First-principles data

DFT (r2SCAN) predicts that ordered In0.625Ga0.375N [C2/m, monoclinic] has an average N-site bond length (6 nearest neighbors) of 2.254 Å.